Calculated properties

When the etch step (*Ge)(*GeF)2GeF + H2O(g) → (*Ge)(*GeF)GeF(OH) + *GeHF (H2O breaking the Ge-Ge chain bond) on Ge(110) surface with each topmost Ge atom bonded to one F atom (periodic slab with a lateral area of 1.36 nm²) is calculated with transition-state theory on rev-vdW-DF2//r2SCAN+rVV10 (remark: r2SCAN+rVV10 missed its lab check on barriers), the log10 of the rate of crossing the barrier in s⁻¹ (from the gas at 1 Torr, per free site, 25 °C) is -15.3, the log10 of the rate of crossing the barrier in s⁻¹ (from the gas at 1 Torr, per free site, 250 °C) is -8.1, the log10 of the rate of crossing the barrier in s⁻¹ (from the gas at 1 Torr, per free site, 600 °C) is -4.1, the log10 of the rate constant of crossing the barrier in s⁻¹ (from the adsorbed state, 25 °C) is -12.6, the log10 of the rate constant of crossing the barrier in s⁻¹ (from the adsorbed state, 250 °C) is -2.0 and the log10 of the rate constant of crossing the barrier in s⁻¹ (from the adsorbed state, 600 °C) is 3.6. When the reaction O-H* + GaMe3 → O-GaMe2* + CH4 (first ligand exchange) on hydroxylated monoclinic HfO2(-111), with 2.3 terminal OH and 2.3 bridging OH per nm² (1.31 nm² cell) is calculated with transition-state theory on r2SCAN+rVV10 (remark: this method missed its lab check on barriers; other bonds change too), the log10 of the rate of crossing the barrier in s⁻¹ (from the gas at 1 Torr, per free site, 400 °C) is 4.6, the log10 of the rate constant of crossing the barrier in s⁻¹ (from the adsorbed state, 100 °C) is 4.7, the log10 of the rate constant of crossing the barrier in s⁻¹ (from the adsorbed state, 200 °C) is 6.7, the log10 of the rate constant of crossing the barrier in s⁻¹ (from the adsorbed state, 300 °C) is 7.9 and the log10 of the rate constant of crossing the barrier in s⁻¹ (from the adsorbed state, 400 °C) is 8.8. When the reaction O-H* + AlMe3 → O-AlMe2* + CH4 (first ligand exchange) on SiO$_{2}$(0001) α-quartz surface bearing 9.7 geminal silanols/nm² (1.44 nm² slab cell) is calculated with transition-state theory on ωB97M-V//r2SCAN+rVV10 with a CCSD(T) cluster correction (remark: r2SCAN+rVV10 missed its lab check on barriers), the log10 of the rate of crossing the barrier in s⁻¹ (from the gas at 1 Torr, per free site, 100 °C) is 1.5, the log10 of the rate of crossing the barrier in s⁻¹ (from the gas at 1 Torr, per free site, 200 °C) is 1.0, the log10 of the rate of crossing the barrier in s⁻¹ (from the gas at 1 Torr, per free site, 300 °C) is 0.6, the log10 of the rate of crossing the barrier in s⁻¹ (from the gas at 1 Torr, per free site, 400 °C) is 0.4, the log10 of the rate constant of crossing the barrier in s⁻¹ (from the adsorbed state, 100 °C) is 2.4 and the log10 of the rate constant of crossing the barrier in s⁻¹ (from the adsorbed state, 200 °C) is 4.5. When the reaction H2(g) + CH3* → H* + CH4(g) (exchange with a surface group; the molecule's H atom bonds to the surface group's C atom, and the rest of the molecule stays on the surface) at a surface In atom on otherwise clean 2×2-reconstructed InP(111)A (co-adsorbed H on an adjacent P, slab supercell with 1.80 nm² surface area per side) is calculated with transition-state theory on ωB97M-V//r2SCAN+rVV10 (remark: not checked against measurements), the log10 of the rate of crossing the barrier in s⁻¹ (from the gas at 1 Torr, per free site, 400 °C) is -7.6, the log10 of the rate of crossing the barrier in s⁻¹ (from the gas at 1 Torr, per free site, 550 °C) is -5.7 and the log10 of the rate of crossing the barrier in s⁻¹ (from the gas at 1 Torr, per free site, 700 °C) is -4.3. When the etch step (*N)3Si(OH) + H2O(g) → (*N)2Si(OH)2 + *NH (H2O breaking the Si-N back bond, with a neighbouring group of the surface as the proton's relay) on NH$_{2}$/NH-terminated a-Si$_{3}$N$_{4}$ (4.3 NH$_{2}$ nm⁻², 4.3 NH nm⁻²) (site: Si, initial bonds: O 1.65 Å, N 1.73 Å, N 1.78 Å, N 1.79 Å, bond broken: 1.73 Å, cell area: 1.16 nm²) is calculated with transition-state theory on RPBE//r2SCAN+rVV10 (remark: r2SCAN+rVV10 missed its lab check on barriers; a lower path may exist; its edge-sharing tetrahedra may be unusually reactive; one patch of a glass that a learned potential made; one site of one small amorphous model; the surface is metastable, as it has a lower form), the log10 of the rate of crossing the barrier in s⁻¹ (from the gas at 1 Torr, per free site, 250 °C) is -16.7, the log10 of the rate of crossing the barrier in s⁻¹ (from the gas at 1 Torr, per free site, 600 °C) is -9.8, the log10 of the rate constant of crossing the barrier in s⁻¹ (from the adsorbed state, 25 °C) is -22.4 and the log10 of the rate constant of crossing the barrier in s⁻¹ (from the adsorbed state, 250 °C) is -7.7. When the etch step SF6(g) → 2 F (each on 1 Ti) + SF4 (on 1 Ti), where the SF4 is held only through its F, with no bond from its S to the surface (SF6 breaking its S-F bond) on adsorbate-free TiC(100) (lateral cell area of 1.21 nm²) is calculated with transition-state theory on RPBE//r2SCAN+rVV10 (remark: not checked against measurements; a lower path may exist), the log10 of the rate of crossing the barrier in s⁻¹ (from the gas at 1 Torr, per free site, 25 °C) is -3.8, the log10 of the rate of crossing the barrier in s⁻¹ (from the gas at 1 Torr, per free site, 250 °C) is -0.6 and the log10 of the rate of crossing the barrier in s⁻¹ (from the gas at 1 Torr, per free site, 600 °C) is 1.4. We ran transition-state theory on HSE06-D3(BJ)//r2SCAN+rVV10 with a CCSD(T) cluster correction on the etch step (*Ge)(*Si)GeF2 + HF(g) → (*Ge)GeF3 + *SiH (HF breaking the Ge-Si back bond; once the site has reacted with 1 F2) on Si$_{0.5}$Ge$_{0.5}$(100)(2×1) with two F per dimer (one on each atom) (at the Ge (initially F 1.72/1.78 Å, Si 2.40 Å, Ge 2.43 Å) where the 2.40 Å bond breaks, 1.22 nm² cell area) (remark: r2SCAN+rVV10 missed its lab check on barriers; one random arrangement of the alloy) and found that its log10 of the rate of crossing the barrier in s⁻¹ (from the gas at 1 Torr, per free site, 25 °C) is -28.4, its log10 of the rate of crossing the barrier in s⁻¹ (from the gas at 1 Torr, per free site, 250 °C) is -15.1, its log10 of the rate of crossing the barrier in s⁻¹ (from the gas at 1 Torr, per free site, 600 °C) is -7.8, its log10 of the rate constant of crossing the barrier in s⁻¹ (from the adsorbed state, 25 °C) is -24.9, its log10 of the rate constant of crossing the barrier in s⁻¹ (from the adsorbed state, 250 °C) is -8.8 and its log10 of the rate constant of crossing the barrier in s⁻¹ (from the adsorbed state, 600 °C) is -0.1. When the reaction O-H* + SiH2Cl2 → O-SiH2Cl* + HCl (first ligand exchange) on chlorinated α-Al2O3(0001), with 5.1 terminal Cl and 5.1 bridging OH per nm² (1.37 nm² cell) is calculated with transition-state theory on r2SCAN+rVV10 (remark: this method missed its lab check on barriers), the log10 of the rate of crossing the barrier in s⁻¹ (from the gas at 1 Torr, per free site, 100 °C) is -25.5, the log10 of the rate of crossing the barrier in s⁻¹ (from the gas at 1 Torr, per free site, 200 °C) is -20.1, the log10 of the rate of crossing the barrier in s⁻¹ (from the gas at 1 Torr, per free site, 300 °C) is -16.5, the log10 of the rate of crossing the barrier in s⁻¹ (from the gas at 1 Torr, per free site, 400 °C) is -14.0, the log10 of the rate constant of crossing the barrier in s⁻¹ (from the adsorbed state, 100 °C) is -16.9 and the log10 of the rate constant of crossing the barrier in s⁻¹ (from the adsorbed state, 200 °C) is -10.9. When the etch step (*Si)2(*SiBr)SiBr + NH3(g) → (*Si)2(*SiBr)Si(NH2) + HBr(g) (NH3 replacing Br) on Si(100)-(2×1), with one Br on each dimer atom (1.18 nm² cell) is calculated with transition-state theory on r2SCAN+rVV10 (remark: this method missed its lab check on barriers; the products lie above the transition state), the log10 of the rate of crossing the barrier in s⁻¹ (from the gas at 1 Torr, per free site, 25 °C) is -0.6, the log10 of the rate of crossing the barrier in s⁻¹ (from the gas at 1 Torr, per free site, 250 °C) is 0.7, the log10 of the rate of crossing the barrier in s⁻¹ (from the gas at 1 Torr, per free site, 600 °C) is 1.5, the log10 of the rate constant of crossing the barrier in s⁻¹ (from the adsorbed state, 25 °C) is 5.0 and the log10 of the rate constant of crossing the barrier in s⁻¹ (from the adsorbed state, 250 °C) is 7.2. We ran transition-state theory on RPBE//r2SCAN+rVV10 on the ligand transfer F* + HCOOH → HCOO* + HF, which hands HCOO to a top Mg atom (originally bonded to 5 F) on MgF2(110) (1.58 nm² cell) (remark: r2SCAN+rVV10 missed its lab check on barriers; a lower path may exist) and found that its log10 of the rate of crossing the barrier in s⁻¹ (from the gas at 1 Torr, per free site, 350 °C) is -4.1, its log10 of the rate constant of crossing the barrier in s⁻¹ (from the adsorbed state, 150 °C) is -4.3, its log10 of the rate constant of crossing the barrier in s⁻¹ (from the adsorbed state, 250 °C) is -1.1 and its log10 of the rate constant of crossing the barrier in s⁻¹ (from the adsorbed state, 350 °C) is 1.1. When the reaction CoCp(CO)2 → Co(C5H5)(CO)* + CO* (dissociative adsorption) on bare Ag(111) (1.15 nm² cell) is calculated with transition-state theory on rev-vdW-DF2//r2SCAN+rVV10 (remark: r2SCAN+rVV10 missed its lab check on barriers), the log10 of the rate of crossing the barrier in s⁻¹ (from the gas at 1 Torr, per free site, 100 °C) is -3.4, the log10 of the rate of crossing the barrier in s⁻¹ (from the gas at 1 Torr, per free site, 200 °C) is -2.4, the log10 of the rate of crossing the barrier in s⁻¹ (from the gas at 1 Torr, per free site, 300 °C) is -1.8, the log10 of the rate of crossing the barrier in s⁻¹ (from the gas at 1 Torr, per free site, 400 °C) is -1.3, the log10 of the rate constant of crossing the barrier in s⁻¹ (from the adsorbed state, 100 °C) is 2.4 and the log10 of the rate constant of crossing the barrier in s⁻¹ (from the adsorbed state, 200 °C) is 4.6. We ran transition-state theory on RPBE//r2SCAN+rVV10 on the ligand transfer F* + Hacac → acac* + HF, which hands acac to a top Ba atom (originally bonded to 7 F) on BaF$_{2}$(111) surface (lateral cell area of 1.48 nm²) (remark: r2SCAN+rVV10 missed its lab check on barriers; a lower path may exist; the products lie above the transition state) and found that its log10 of the rate of crossing the barrier in s⁻¹ (from the gas at 1 Torr, per free site, 150 °C) is -12.0, its log10 of the rate of crossing the barrier in s⁻¹ (from the gas at 1 Torr, per free site, 250 °C) is -9.5 and its log10 of the rate of crossing the barrier in s⁻¹ (from the gas at 1 Torr, per free site, 350 °C) is -7.8. When the etch step (*C)2(*CH)CH + HF(g) → (*C)2(*CH)CF + H2(g) (HF replacing H) on (2×1)-reconstructed diamond(100), dimer atoms each terminated by one H (periodic slab with a lateral area of 1.01 nm²) is calculated with transition-state theory on HSE06-D3(BJ)//r2SCAN+rVV10 with a CCSD(T) cluster correction (remark: r2SCAN+rVV10 missed its lab check on barriers), the log10 of the rate of crossing the barrier in s⁻¹ (from the gas at 1 Torr, per free site, 25 °C) is -67.6, the log10 of the rate of crossing the barrier in s⁻¹ (from the gas at 1 Torr, per free site, 250 °C) is -36.9, the log10 of the rate of crossing the barrier in s⁻¹ (from the gas at 1 Torr, per free site, 600 °C) is -20.4 and the log10 of the rate constant of crossing the barrier in s⁻¹ (from the adsorbed state, 25 °C) is -61.1. When the ligand transfer F* + SiBr4 → Br* + SiFBr3, which hands Br to a top In atom (originally bonded to 6 F) on InF$_{3}$(01-12) surface (lateral cell area of 1.17 nm²) is calculated with transition-state theory on ωB97M-V//r2SCAN+rVV10 (remark: r2SCAN+rVV10 missed its lab check on barriers), the log10 of the rate of crossing the barrier in s⁻¹ (from the gas at 1 Torr, per free site, 150 °C) is 2.3, the log10 of the rate of crossing the barrier in s⁻¹ (from the gas at 1 Torr, per free site, 250 °C) is 1.9, the log10 of the rate of crossing the barrier in s⁻¹ (from the gas at 1 Torr, per free site, 350 °C) is 1.8, the log10 of the rate constant of crossing the barrier in s⁻¹ (from the adsorbed state, 150 °C) is 9.1, the log10 of the rate constant of crossing the barrier in s⁻¹ (from the adsorbed state, 250 °C) is 9.7 and the log10 of the rate constant of crossing the barrier in s⁻¹ (from the adsorbed state, 350 °C) is 10.1. We ran transition-state theory on HSE06-D3(BJ)//r2SCAN+rVV10 on the reaction AsH3(g) → AsH2* + H* (dissociative adsorption; AsH2 goes to the Ga atom and H to the Sb atom) at two bonded surface atoms (bare Ga and bare Sb) on clean GaSb(110) (1.58 nm² cell) (remark: r2SCAN+rVV10 missed its lab check on barriers) and found that its log10 of the rate of crossing the barrier in s⁻¹ (from the gas at 1 Torr, per free site, 400 °C) is 0.2, its log10 of the rate of crossing the barrier in s⁻¹ (from the gas at 1 Torr, per free site, 550 °C) is 0.7, its log10 of the rate of crossing the barrier in s⁻¹ (from the gas at 1 Torr, per free site, 700 °C) is 1.1, its log10 of the rate constant of crossing the barrier in s⁻¹ (from the adsorbed state, 400 °C) is 4.5, its log10 of the rate constant of crossing the barrier in s⁻¹ (from the adsorbed state, 550 °C) is 6.0 and its log10 of the rate constant of crossing the barrier in s⁻¹ (from the adsorbed state, 700 °C) is 7.0. We ran transition-state theory on RPBE//r2SCAN+rVV10 on the ligand transfer F* + GeCl4 → Cl* + GeFCl3, which hands Cl to a top Al atom (originally bonded to 4 F and 2 O) on non-crystalline AlOF (lateral cell area of 1.39 nm²) (remark: r2SCAN+rVV10 missed its lab check on barriers; one site of one small amorphous model; the starting site has a lower form) and found that its log10 of the rate of crossing the barrier in s⁻¹ (from the gas at 1 Torr, per free site, 150 °C) is -21.7, its log10 of the rate of crossing the barrier in s⁻¹ (from the gas at 1 Torr, per free site, 250 °C) is -17.4 and its log10 of the rate of crossing the barrier in s⁻¹ (from the gas at 1 Torr, per free site, 350 °C) is -14.5.